Calculated properties

* SiO2 on Si0.75Ge0.25(110) strained to Si, Si dangling bond (backed by three Si, a centre of the Pb family) near the interface, 0.9 Å into the Si0.75Ge0.25 from interface 1, total charge 0, reaction: Si-H → bare Si + H on a nearby anion: r2SCAN + transition-state theory with a kT/h prefactor (remark: one path at one site in one model; the same calculation in HSE06 missed its lab check) log10(kf/s⁻¹) with zero-point energy correction at 125 °C -12.8, log10(kf/s⁻¹) with zero-point energy correction at 400 °C -2.0
* the gas-phase oxidative addition Ir(EtCp)(CO) + HCl → IrH(EtCp)Cl(CO): ωB97M-V//ωB97X-D3(BJ) (remark: this method missed its lab check on activation energies; strong spin-orbit coupling is left out) ΔH‡(298 K) relative to separated reactants on the triplet surface 14.2 kJ mol⁻¹
* MoPt2-type WPt₂, (101) surface orientation, [010] transport direction, no grain boundaries, purely diffuse surface scattering: r2SCAN + a Boltzmann size-effect model (remark: not checked against measurements; its bulk resistivity comes from a calculation that missed its lab check) square-wire resistivity at 295 K and 5 nm linewidth 46.6 μΩ·cm, square-wire resistivity at 295 K and 10 nm linewidth 33.3 μΩ·cm, square-wire resistivity at 295 K and 20 nm linewidth 26.7 μΩ·cm
* ZnTe:I (F-43m, N_I = 5.6×10²⁰ cm⁻³, 3.12% of Te sites), periodic supercell, dopant charge state q = 0, undoped r2SCAN+rVV10 cell parameters, site point group -43m: r2SCAN meta-GGA (remark: not checked against measurements) average first-shell distance around iodine 2.843 Å, displacement Δr of I relative to the host lattice site 0.00 Å, average nearest-neighbor distance of the replaced atom in the undoped crystal 2.633 Å
* reactant adduct in the vapor-phase ligand-exchange step ZrF₄ + SiH(CH₃)₃ → ZrHF₃ + SiF(CH₃)₃, spin multiplicity 1: ωB97M-V//ωB97X-D3(BJ) (remark: not checked against measurements) enthalpy at 298 K with respect to the infinitely separated reactants -29.9 kJ mol⁻¹
* hydroxylated β-Ga2O3(010), with 5.8 terminal OH and 5.8 bridging OH per nm², O atom (bonded to O and Ga of the surface; accepting an H bond from O) of reacted atomic O (turned into HO2 (with OH from the slab, on Ga)), coverage 0.73 per nm²: PBEsol ΔSCF on r2SCAN+rVV10 geometries (remark: its lab check passed, but had no case like this; other products may be lower; less sure, as electrons probably drifted into a level that the hole pulls down) O 1s core-level binding energy (CLBE, from the surface's pre-adsorption vacuum level, aligned to one measured peak) 537.44 eV, O 1s binding energy shift relative to the substrate peak 1.67 eV
* CdTe:Li (F-43m, N_Li = 4.5×10²⁰ cm⁻³, 3.12% of Cd sites), non-SOC calculation, ordered array of charge-neutral dopants, undoped r2SCAN+rVV10 cell parameters: TASK on r2SCAN geometries (remark: not checked against measurements) doped-to-undoped band velocity ratio at the Fermi surface, corrected for supercell band folding 0.97, spectral weight of the band crossing EF after unfolding 98 %, contribution of lithium orbitals to the band on the Fermi surface (FS) 0.2 %, projection of the pristine host band onto the atom the dopant replaces, at the Fermi surface 0.5 %
* zircon-type ZrSiO₄, N_O-La_Zr, most stable configuration of each charge state: HSE06 hybrid DFT (remark: the pair may not be bound; not checked against measurements) lowest principal value of the elastic dipole tensor for q = -2, EF = E_VBM (positive = expansive) 28.8 eV, intermediate principal value of the elastic dipole tensor (positive = expansive) for charge state -2, Fermi level at the VBM 28.9 eV, largest elastic dipole eigenvalue at charge -2, Fermi energy at the valence-band maximum (positive if the lattice expands) 35.2 eV
* rhombohedral Bi2Te3 in R-3m, interstitial Si: DD-RSH-CAM distance between Si and its nearest neighbor Te in the +4 charge state 2.51 Å, distance between Si and its nearest neighbor Te in the +2 charge state 2.56 Å
* homogeneous gas-phase protolytic reaction between TaI₅ and CH₃CH₂OH producing Ta(CH₃CH₂O)I₄ and HI: ωB97X-D3(BJ) Ta–I bond distance (reacting bond, first reactant) 2.61 Å, Mayer bond order in reactant 1 of the Ta–I bond involved in the reaction 1.26, Hirshfeld charge of Ta in the first reactant 0.34 e, R_H–O (reacting bond in reactant 2) 0.96 Å, H–O Mayer bond order in the second reactant (reacting bond) 0.98
* cubic AuAl₂ (purple plague) in #225, Co diffusion by exchange with a vacancy, Al-substitutional, in a pair with V_Al, rich limits at Δμi = 0 or zero vacancy formation energy, whichever is reached first, without other compounds: RPBE on r2SCAN geometries (remark: the same calculation in r2SCAN missed its lab check; diffusion in real samples may be far faster) activation energy of diffusion with equilibrium vacancies, Au-rich 1.44 eV, activation energy of diffusion with equilibrium vacancies, Al-rich 2.06 eV
* 4H-silicon carbide, Sc_Si-Al_Si, most stable configuration of each charge state: HSE06 hybrid DFT (remark: the spin is unsure; not checked against measurements) minimum principal component of the elastic dipole tensor for q = 0 (positive = expansive) 11.9 eV, P2 (q = 0), elastic dipole tensor eigenvalue with P1 ≤ P2 ≤ P3 (positive for expansion) 20.8 eV, largest principal value of the elastic dipole tensor in charge state 0 (positive for lattice expansion) 20.9 eV
* reaction TiCpCl3* → TiCpCl2* + Cl* on Si-terminated C54-TiSi2(111) precovered with 8.8 Cl per nm², slab cell with a surface area of 1.36 nm²: harmonic transition-state theory on rev-vdW-DF2 (remark: this method missed its lab check on clean surfaces' barriers; the surface itself rearranges; the layer rearranges into a lower form than its reference; the layer has a lower arrangement that the search missed; counts from the reactant's rearranged layer; the top may be too high, as its layer is in a higher form than the reactant's; the search may have missed a lower arrangement of the layer; may include a further rebuilding of the surface; no saddle, and the path may rise further; may be too fast, as any rise to the separated fragments isn't counted) base-10 logarithm of the forward reaction rate constant in s⁻¹ at 200 °C -9.7, base-10 logarithm of the forward reaction rate constant in s⁻¹ at 300 °C -6.0, base-10 logarithm of the forward reaction rate constant in s⁻¹ at 400 °C -3.5
* clean (110) surface of tungsten, surface W atom (bonded to 10 W, and to N of the adsorbate; 0.2 Å above the adsorbate-free surface's top heavy atom; one of 3 alike) beside intact adsorbed Zr(NMe2)4, surface coverage 0.88 nm⁻²: r2SCAN+rVV10 (remark: at best metastable, as a reacted form is lower) shortest W-W bond distance 2.74 Å, W-W bond length (max) 3.25 Å, surface–adsorbate W–N bond length 2.30 Å
* amorphous In-Zn oxide (In:Zn = 1:1), Zn atom (bonded to 4 O at 1.92 to 2.10 Å), defect-free, quenched sample 5: HSE06 on r2SCAN geometries (remark: such values missed their lab check; a learned potential made the glass) ⁶⁷Zn quadrupole coupling C_Q (eQV_zz/h) 19.2 MHz
* product-side complex in the gas-phase protolytic ligand exchange Hf(CH₃O)₃F + HF → Hf(CH₃O)₂F₂ + CH₃OH, spin multiplicity 1: ωB97X-D3(BJ) H–O distance (bond formed in the reaction) 0.97 Å, Mayer bond order for the hydrogen–oxygen bond established in the course of the reaction 0.94
* e + Cr(C₂H₄)(CO)₅ → CO + Cr(C₂H₄)(CO)₄+ + 2e (dissociative ionization, gas phase): ωB97M-V//ωB97X-D3(BJ) (remark: not checked against measurements; far from the other functionals; the double hybrid and the other functionals disagree; a ground state's spin is unsure) thermodynamic threshold (T = 0 K) 8.28 eV
* wurtzite AlN in P63mc, B on Al's site next to a vacancy of N, charge +2, spin 1/2, about Cs symmetry, nucleus: B with 3 N at 1.52 to 1.53 Å, part of the defect, 3.68 Å from the atom with the most spin: HSE06 hybrid DFT (remark: in a test radical the isotropic part was over 25% off the all-electron value) a_iso(¹¹B) -0.44 MHz, ¹¹B anisotropic hyperfine constant b (A∥ = a + 2b) 0.82 MHz
* gaseous Pt(NH2)(acac)⁻, doublet, anion of: (acetylacetonato)(amido)platinum: ωB97X-D3(BJ) stockholder (Hirshfeld) charge on Pt -0.02 e, total Hirshfeld charge of the coordinated NH2 group -0.37 e, Hirshfeld charge on the 2,4-pentanedionato ligand -0.61 e, net Hirshfeld spin population at the Pt site 0.78, Hirshfeld spin population ρs(amido) 0.13, Hirshfeld spin population of the pentane-2,4-dionato ligand 0.09
* non-crystalline In-Ga oxide of metal composition In:Ga = 1:2, O atom (bonded to 2 In and 2 Ga; 3.38 Å from the defect) at interstitial H (charge -1; as H on metal; nearest metals Ga at 1.6 Å, In at 2.1 Å, Ga at 2.8 Å, Ga at 2.8 Å and Ga at 2.8 Å): HSE06 on r2SCAN geometries (remark: such values missed their lab check; a learned potential made the glass; usually not the lowest form at this charge; the sign means little, as η is near 1) ¹⁷O QCC (C_Q) 2.42 MHz
* NH adsorbed on the Ru/Si-terminated (110) facet of RuSi with CsCl-type structure at an Si precoverage of 14.4 per nm², slab cell with a surface area of 0.97 nm²: r2SCAN+rVV10//rev-vdW-DF2 (remark: the same calculation in rev-vdW-DF2 missed its lab check on clean surfaces) formation energy w.r.t. NH₃(g) + H₂(g) -0.74 eV, ΔΔE_ads vs. clean surface (positive = weaker binding) -0.63 eV
* theta-alumina, Hᵢ-Mg_Al, charge +1, spin 1/2, on the Al site with 6 O at a mean 1.93 Å, about C1 symmetry, nucleus: Al with 6 O at 1.87 to 1.98 Å, 1.98 Å from the atom with the most spin: HSE06 hybrid DFT (remark: HSE06, which gave the structure, may spread the hole too far) ²⁷Al nuclear quadrupole coupling constant (NQCC) 5.10 MHz, η_EFG 0.18, Voronoi spin population of the atom -0.007 electrons, PAW-sphere s spin population of the atom -0.002 electrons, p-projected spin magnetization within the atom's PAW sphere -0.003 electrons, d-orbital spin population in the atom's PAW sphere -0.002 electrons
* elementary step CH₃CH(CH₃)OH* → CH₃C(CH₃)OH* + H* on Cl-covered Ir(111) with 7.8 preadsorbed Cl atoms per nm², slab cell with a surface area of 1.03 nm²: r2SCAN+rVV10//rev-vdW-DF2 (remark: the same calculation in rev-vdW-DF2 missed its lab check on clean surfaces' barriers; the barrier may be too high, as the path starts above the reactants' lowest state; the search may have missed a lower arrangement of the layer; the barrier may be too low, as DFT didn't follow the whole path; any barrier to entering the layer is left out) ETS − E(gas-phase reactant) 0.06 eV
* cubic ZrN (zirconium nitride) in #225, Beᵢ migration: RPBE on r2SCAN geometries (remark: not checked against measurements) migration barrier in all three dimensions 1.24 eV, dissolution energy of Be at the rate-limiting saddle point (reference: bulk beryllium) 5.66 eV